r²SCAN predicts that orthorhombic Hf3InZr2 (Cmmm, orthorhombic) has an absorptive part of the interband relative permittivity at 0.5 eV of 68, an absorptive part of the interband relative permittivity at 0.75 eV of 55, an absorptive part of the interband relative permittivity at 1 eV of 48, an absorptive part of the interband relative permittivity at 1.25 eV of 36, an absorptive part of the interband relative permittivity at 1.5 eV of 29 and an absorptive part of the interband relative permittivity at 2 eV of 18.